Calculated properties

crystal & symmetry & case & method & remark & result \\
\hline
GaInZnO$_4$ & #160 & substitutional chromium impurity at the gallium site (CrGa) & DD-RSH-CAM & - & r$_{min}$(Cr–O), charge state q = -1 2.02 Å; magnitude of the Cr displacement from its lattice site for defect charge -1 0.01 Å \\
HfO2 & Pca21 & Cr on Hf's site & HSE06 & - & r$_{min}$(Cr–O), charge state q = -1 1.94 Å; magnitude of the Cr displacement from its lattice site for defect charge -1 0.29 Å; r$_{min}$(Cr–O), charge state q = -2 2.03 Å; magnitude of the Cr displacement from its lattice site for defect charge -2 0.20 Å \\
cubic Sc$_2$O$_3$ & - & substitutional chromium impurity at the scandium site (CrSc), site 8a, first coordination shell 6 × O, average site–O distance 2.12 Å & r²SCAN & - & r$_{min}$(Cr–O), charge state q = +3 1.83 Å; magnitude of the Cr displacement from its lattice site for defect charge +3 0.02 Å; r$_{min}$(Cr–O), charge state q = +1 1.91 Å; magnitude of the Cr displacement from its lattice site for defect charge +1 0.00 Å \\
wurtzite ZnO & P63mc & interstitial Cr & HSE06 & this charge state isn't settled & r$_{min}$(Cr–O), charge state q = +3 1.91 Å \\
α-quartz SiO$_2$ & - & chromium interstitial (Cr$_{i}$) & HSE06 & - & r$_{min}$(Cr–O), charge state q = +3 1.95 Å; r$_{min}$(Cr–O), charge state q = +2 2.00 Å; r$_{min}$(Cr–O), charge state q = +1 2.07 Å; r$_{min}$(Cr–O), charge state q = 0 1.94 Å; r$_{min}$(Cr–O), charge state q = -1 2.21 Å; r$_{min}$(Cr–O), charge state q = -2 1.99 Å \\
tetragonal perovskite TiBaO$_3$ & - & substitutional chromium impurity at the titanium site (CrTi) & r²SCAN & the perfect host is probably unstable at 0 K & r$_{min}$(Cr–O), charge state q = +2 1.67 Å; magnitude of the Cr displacement from its lattice site for defect charge +2 0.13 Å; r$_{min}$(Cr–O), charge state q = +1 1.77 Å; magnitude of the Cr displacement from its lattice site for defect charge +1 0.12 Å; r$_{min}$(Cr–O), charge state q = 0 1.78 Å; magnitude of the Cr displacement from its lattice site for defect charge 0 0.02 Å \\
ordered Hf$_{0.5}$Zr$_{0.5}$O$_2$ & #65 & substitutional chromium impurity at the hafnium site (CrHf) & HSE06 & - & r$_{min}$(Cr–O), charge state q = +2 1.65 Å; magnitude of the Cr displacement from its lattice site for defect charge +2 0.26 Å; r$_{min}$(Cr–O), charge state q = +1 1.65 Å; magnitude of the Cr displacement from its lattice site for defect charge +1 0.22 Å; r$_{min}$(Cr–O), charge state q = 0 1.92 Å; magnitude of the Cr displacement from its lattice site for defect charge 0 0.01 Å \\
anatase TiO$_2$ & #141 & chromium interstitial (Cr$_{i}$) & r²SCAN & - & r$_{min}$(Cr–O), charge state q = +6 1.65 Å; r$_{min}$(Cr–O), charge state q = +5 1.65 Å; r$_{min}$(Cr–O), charge state q = +4 1.75 Å; r$_{min}$(Cr–O), charge state q = +3 1.90 Å; r$_{min}$(Cr–O), charge state q = +2 1.93 Å \\
α-BeO & - & substitutional chromium impurity at the beryllium site (CrBe) & DD-RSH-CAM & this charge state isn't settled & r$_{min}$(Cr–O), charge state q = -4 1.95 Å; magnitude of the Cr displacement from its lattice site for defect charge -4 0.09 Å \\
ferroelectric orthorhombic ZrO$_2$ & - & substitutional chromium impurity at the zirconium site (CrZr) & HSE06 & - & r$_{min}$(Cr–O), charge state q = -1 1.95 Å; magnitude of the Cr displacement from its lattice site for defect charge -1 0.30 Å; r$_{min}$(Cr–O), charge state q = -2 2.05 Å; magnitude of the Cr displacement from its lattice site for defect charge -2 0.20 Å \\
ferroelectric NbLiO$_3$ & - & substitutional chromium impurity at the niobium site (CrNb) & DD-RSH-CAM & - & r$_{min}$(Cr–O), charge state q = -2 1.96 Å; magnitude of the Cr displacement from its lattice site for defect charge -2 0.13 Å; r$_{min}$(Cr–O), charge state q = -3 1.96 Å; magnitude of the Cr displacement from its lattice site for defect charge -3 0.14 Å \\
macedonite (TiPbO$_3$) & - & substitutional chromium impurity at the lead site (CrPb) & r²SCAN & - & r$_{min}$(Cr–O), charge state q = +3 1.55 Å; magnitude of the Cr displacement from its lattice site for defect charge +3 0.93 Å; r$_{min}$(Cr–O), charge state q = +1 1.86 Å; magnitude of the Cr displacement from its lattice site for defect charge +1 0.76 Å; r$_{min}$(Cr–O), charge state q = 0 1.96 Å; magnitude of the Cr displacement from its lattice site for defect charge 0 1.25 Å \\